Computed values

* silicon(IV) oxide (No. 64), +1.5% uniaxial strain along [010]: DFT-PBEsol lattice parameter along the a axis 9.035 Å, unit-cell parameter b 10.36 Å, c 9.036 Å, crystallographic density D_x 1.888 g/cm3, average nearest-neighbour interatomic distance 1.612 Å, minimum first-shell distance around O 1.610 Å; vs expt.: unstrained SiO2 (hexagonal): density = 2650 kg/m³ (298 K)